| compound | space group | case | method | remark | result | measured |
|---|---|---|---|---|---|---|
| GaIn2As2Sb | I-4m2 | - | LDA | - | mean atomic volume 27.4 Å^3/atom | - |
| TiTaN | P4/mmm | - | PBEsol | - | basal-plane ρe-ph at 300 K 17.56 μΩ cm; phonon-limited electrical resistivity ρc at 300 K 19.41 μΩ cm; dimensionless electron–phonon coupling λel-ph 0.314; electronic mean free path at T = 300 K 8.708 nm | - |
| Al₂PtPd | P4/mmm | - | PBEsol | - | lowest ω_opt(Γ) (< 0 if imaginary) 75.25 cm^-1 | - |
| NbW3 | Immm | - | LAK | - | D(E) averaged from about 0.2 eV below to about 0.2 eV above EF 0.364 states/eV per atom; energy per atom referenced to the Fm3̄m structure 4.82 meV per atom | - |
| CuNiSb | P4/nmm | on the lattice of RhNiSb | HSE06 | - | D(E) averaged from about 0.2 eV below to about 0.2 eV above EF 0.396 states/eV per atom | - |
| SrAgSi | P6₃/mmc | - | PET-OMat-S (machine-learned potential) | - | single-crystal elastic constant C44 23.32 GPa; Poisson's ratio (Voigt–Reuss–Hill average) 0.304; vL (polycrystal) 3.943 km/s; polycrystalline transverse sound velocity 2.093 km/s; Debye temperature ΘD from the average sound velocity 236.4 K | - |
| Sc₂In₂AlN₅ | R3̄m | - | MACE-MPA-0 (machine-learned potential) | - | formation energy -0.87 eV per atom | - |
| BeZn3SeTe3 | R3m | - | r²SCAN | - | lowest ω_opt(Γ) (< 0 if imaginary) 37.90 cm^-1; mean clamped-ion dielectric constant 7.275; n_avg (long-wavelength limit, mean over directions) 2.697 | - |
| Ga₃Al₂As₄Sb | R3m | - | r²SCAN | - | lowest ω_opt(Γ) (< 0 if imaginary) 40.89 cm^-1 | - |
| SrCa₂Se₃ | Immm | - | r²SCAN | - | frequency of the highest optical mode at Γ in the computed cell 230.4 cm^-1 | - |
| MgCdZn2O4 | Cmmm | +0.75% shear strain between [010] and [001] | vdW-DF2 | - | energy difference ΔE with respect to the unstrained lattice -0.118 meV per atom; shear stress -0.138 GPa | - |
| Cd₃In₂GaBi₃S₃ | Cm | - | MACE-MPA-0 (machine-learned potential) | - | incompressibility 41 GPa | - |
| Be₂Si₂P₃Sb | C2 | - | PBEsol | - | polycrystalline transverse sound velocity 4.303 km/s; Debye temperature ΘD from the average sound velocity 539.1 K | - |
| thallium hexafluoroantimonate | R3̄ | - | PBEsol | - | directionally averaged hole effective mass (harmonic mean) 3.072 mₑ; isotropic shear modulus μ (Hill approximation) 6.80 GPa; Young's modulus (Voigt–Reuss–Hill average) 17.60 GPa; single-crystal elastic constant C11 25.14 GPa; single-crystal elastic constant C12 9.50 GPa; single-crystal elastic constant C13 7.78 GPa | - |
| Ga2AlN3 | I-4m2 | -1.5% biaxial strain in the (110) plane | r²SCAN | - | energy difference ΔE with respect to the unstrained lattice 4.745 meV per atom; mean in-plane normal stress in the tension-positive convention -4.472 GPa | - |
| Zn₂SnSiAs₄ | I4̄2m | +0.8% biaxial strain in the (001) plane | PET-OMAD-S (machine-learned potential) | without LO-TO splitting | highest Γ-point phonon frequency 391 cm^-1 | - |
| CaPtSiGe₂ | I4mm | -1.2% biaxial strain in the (110) plane | PET-OMat-S (machine-learned potential) | - | lowest ω_opt(Γ) (< 0 if imaginary) 93.62 cm^-1 | - |
| NaRhF₆ | R3̄ | -2.4% biaxial strain in the (0001) plane, other dimensions held | r²SCAN | - | average nearest-neighbor distance ⟨dNN⟩ 1.915 angstrom; minimum distance from Rh to its nearest neighbors 1.866 angstrom; first-shell Rh bond distance (max.) 1.866 angstrom | - |
| Sn3ZnO4 | Amm2 | -2% biaxial strain in the (001) plane | rVV10 | - | calculated direct band gap 1.934 eV | - |
| BaSrMgWO₆ | F4̄3m | - | SevenNet-0 (machine-learned potential) | - | mean atomic volume 13.5 Å^3/atom | - |
| 1T-VTe2 | P-3m1 | -4.5% biaxial strain in the (0001) plane | HSE06+D3(BJ) | - | net magnetic moment μ 0.55 μB per atom | - |
| Ruddlesden–Popper Sr₄Ti₃O₁₀ | - | -0.5% biaxial strain in the (001) plane | PBEsol | - | static k value 182.6 | unstrained Sr4Ti3O10 (I4/mmm): static permittivity = 76.1 (ceramic, at 2.2 GHz) |
| LaSc₅Al₄ | P4/mmm | - | PBEsol | without LO-TO splitting | highest Γ-point phonon frequency 290 cm^-1 | - |
| TiPtCuAl | F4̄3m | - | r²SCAN | - | formation energy -0.78 eV per atom | - |